DFT results

TaSm₆O₁₂ (R3̄) by PBEsol, on the structure from r2SCAN, of the electrons alone, at long wavelengths -> birefringence 0.443, refractive index 2.909
NiTaGe(101) slab (Pnma), no spin by DFT-r2SCAN -> surface energy 2.3 J/m²